First-principles data

Compound, Symmetry, Case, Functional, Remark, Density of states within about 0.4 eV of the Fermi level [states/eV per atom]
HfZr2Pt4Ge4, Immm, at 2 GPa, DFT-r2SCAN, "doubtful: the average over energy may be far from the value at the Fermi level itself, and can even change the other way", 0.304